{"formula": "fluorinated α-Al2O3(0001), with 5.1 terminal F and 5.1 bridging F per nm²", "case": "surface F atom (bonded to Al; level with the surface's top heavy atom; one of 7 alike)", "xc": "r2SCAN+rVV10", "bond length F-Al [Å]": 1.63}